Simulation summary

orthorhombic rhodium silicide (Pnma, No. 62), Y diffusion by exchange with a vacancy, on Rh's site, paired with a vacancy of Rh, axes b < a < c, rich limits set by the pure elements or spontaneous vacancies, ignoring other compounds by optB86b-vdW on r2SCAN geometries (remark: the same calculation in r2SCAN missed its lab check; may not be converged with the cell's size; an upper bound; diffusion in real samples may be far faster) -> activation energy of diffusion with equilibrium vacancies (Rh-rich) 3.69 eV, activation energy of diffusion with equilibrium vacancies (Si-rich) 2.12 eV
cubic gold (Fm3̄m, No. 225), Cd diffusion by exchange with a vacancy, on Au's site, paired with a vacancy of Au by optB86b-vdW on r2SCAN geometries (remark: the same calculation in r2SCAN missed its lab check on differences between solutes) -> activation energy of diffusion with equilibrium vacancies 1.13 eV, activation energy of diffusion at a fixed vacancy concentration 0.52 eV
hexagonal molybdenum phosphide (P6̄m2, No. 187), Be diffusion by exchange with a vacancy, on Mo's site, paired with a vacancy of Mo, rich limits set by the pure elements or spontaneous vacancies, ignoring other compounds by PBEsol on r2SCAN geometries (remark: the same calculation in r2SCAN missed its lab check; a structure wasn't relaxed in its final electronic state; an upper bound; diffusion in real samples may be far faster) -> activation energy of diffusion with equilibrium vacancies (Mo-rich) 6.15 eV, activation energy of diffusion with equilibrium vacancies (P-rich) 4.63 eV
cubic zirconium carbide (Fm3̄m, No. 225), Ir diffusion by exchange with a vacancy, on Zr's site, paired with a vacancy of Zr, rich limits set by the pure elements or spontaneous vacancies, ignoring other compounds by RPBE on r2SCAN geometries (remark: the same calculation in r2SCAN missed its lab check; a lower path may be missing; diffusion in real samples may be far faster) -> activation energy of diffusion with equilibrium vacancies (Zr-rich) 9.37 eV, activation energy of diffusion with equilibrium vacancies (C-rich) 8.49 eV
orthorhombic dinickel silicide (Pnma, No. 62), Ir diffusion by exchange with a vacancy, on Ni's site, paired with a vacancy of Ni, axes b < a < c, rich limits set by the pure elements or spontaneous vacancies, ignoring other compounds by r2SCAN meta-GGA (remark: this method missed its lab check; diffusion in real samples may be far faster) -> activation energy of diffusion with equilibrium vacancies (Ni-rich) 2.42 eV, activation energy of diffusion with equilibrium vacancies (Si-rich) 1.63 eV
trigonal Ni₂Al₃ (P3̄m1, No. 164), Au diffusion by exchange with a vacancy, on Al's site, paired with a vacancy of Al, rich limits set by the pure elements or spontaneous vacancies, ignoring other compounds by RPBE on r2SCAN geometries (remark: the same calculation in r2SCAN missed its lab check; diffusion in real samples may be far faster) -> activation energy of diffusion with equilibrium vacancies (Ni-rich) 2.49 eV, activation energy of diffusion with equilibrium vacancies (Al-rich) 3.49 eV
trigonal tantalum hemicarbide (P3̄m1, No. 164), Fe diffusion by exchange with a vacancy, on Ta's site, paired with a vacancy of Ta, rich limits set by the pure elements or spontaneous vacancies, ignoring other compounds by PBEsol on r2SCAN geometries (remark: the same calculation in r2SCAN missed its lab check; diffusion in real samples may be far faster) -> activation energy of diffusion with equilibrium vacancies (Ta-rich) 7.99 eV, activation energy of diffusion with equilibrium vacancies (C-rich) 6.99 eV
trigonal diniobium nitride (P3̄1m, No. 162), In diffusion by exchange with a vacancy, on Nb's site, paired with a vacancy of Nb, rich limits set by the pure elements or spontaneous vacancies, ignoring other compounds by PBEsol on r2SCAN geometries (remark: the same calculation in r2SCAN missed its lab check; diffusion in real samples may be far faster) -> activation energy of diffusion with equilibrium vacancies (Nb-rich) 6.20 eV, activation energy of diffusion with equilibrium vacancies (N-rich) 4.59 eV
trigonal ditantalum nitride (P3̄1m, No. 162), Hf diffusion by exchange with a vacancy, on Ta's site, paired with a vacancy of Ta, rich limits set by the pure elements or spontaneous vacancies, ignoring other compounds by optB86b-vdW on r2SCAN geometries (remark: the same calculation in r2SCAN missed its lab check; diffusion in real samples may be far faster) -> activation energy of diffusion with equilibrium vacancies (Ta-rich) 6.22 eV, activation energy of diffusion with equilibrium vacancies (N-rich) 4.67 eV
cubic ScAl (Pm3̄m, No. 221), Na diffusion by exchange with a vacancy, on Sc's site, paired with a vacancy of Sc, rich limits set by the pure elements or spontaneous vacancies, ignoring other compounds by PBEsol on r2SCAN geometries (remark: the same calculation in r2SCAN missed its lab check; the whole cell distorts, so it may depend on the cell's size; an upper bound; diffusion in real samples may be far faster) -> activation energy of diffusion with equilibrium vacancies (Sc-rich) 3.02 eV, activation energy of diffusion with equilibrium vacancies (Al-rich) 2.08 eV